[DFT (r2SCAN)] Li2MgSiO4 in P21/c, at 300 K: frequency below which heat is carried in 100 nm grains (50%) = 106 cm-1, frequency below which heat is carried in 100 nm grains (90%) = 227 cm-1
[r2SCAN+rVV10] SnHfSe4 in C2/m, T = 300 K: frequency below which heat is carried in 100 nm grains (50%) = 40 cm-1, frequency below which heat is carried in 100 nm grains (90%) = 106 cm-1